Calculated properties

## Sc4PtAu3 (space group Pmmm), neutral Sc vacancy (next to 8 Au), 32-atom cell, from the pure elements
r2SCAN+rVV10 results
formation energy: 1.94 eV

## Mo2Nb2TaSi10 (space group Fmmm, No. 69), (010) surface plane, film thickness 8.0 Å
optB88-vdW results
work function: 4.45 eV

## CaCu2O3 (space group Pmmn)
r2SCAN+SOC results
density of states within about 0.4 eV of the Fermi level: 0.274 states/eV per atom

## Zr3Se4Te2 (space group C2/m, No. 12), isolated sheet, 2 monolayers
MS1 results
electron affinity: 5.01 eV

## AlZnFe2 (space group I-4m2, No. 119), (100) surface plane, film thickness 5.4 Å
vdW-DF2 results
remark: doubtful: it includes the strain energy of another functional's geometry
surface energy: 1.61 J/m²

## Al7GeC4O4 (space group C2/m, No. 12), distant dopant pair
LDA results
remark: doubtful: it includes the strain energy of another functional's geometry
interaction energy of the pair (negative for attraction): -0.922 eV

## PuBr3 (space group Cmcm, No. 63), isolated sheet, 2 monolayers
LDA+U results
largest spin moment on one atom: 4.784 μB

## Pb2CdTe3 (space group Immm)
PBEsol results
volume: 31.2 Å³ per atom